{"formula": "SnNi2Zr2", "sg": "P4/mbm", "case": "(201) slab, outermost layer Ni, subsurface Zr", "xc": "r²SCAN", "work function [eV]": 3.92}
{"formula": "Li3GaB2O6", "sg": "P-1", "case": "(100) slab, outermost layer O, subsurface Li2B, O and O, from the bulk band edges", "xc": "HSE06", "electron affinity [eV]": 1.05}
{"formula": "GaCd2CuTe4", "sg": "I-42m", "case": "(101) slab, outermost layer a half-occupied layer of Cu, subsurface Te", "xc": "r2SCAN+rVV10", "outer atoms move out from slab middle (Cu) [Å]": -1.18}
{"formula": "α-Mg2P2O7", "sg": "P21/c", "case": "(010) slab, outermost layer Mg, subsurface Mg and 2 O", "xc": "r²SCAN", "computed gap at face [eV]": 5.19}